First-principles data

amorphous tantalum titanium niobium oxide (Ti/(Ta+Ti+Nb) = 0.37, Nb/(Ta+Ti+Nb) = 0.07) / r2SCAN+rVV10 (remark: a learned potential made the glass) / electronic dielectric constant: 4.71 / static dielectric constant: 23.4
amorphous hafnium lanthanum scandium oxide (La/(Hf+La+Sc) = 0.33, Sc/(Hf+La+Sc) = 0.07) / r2SCAN meta-GGA (remark: a learned potential made the glass) / static dielectric constant: 20.674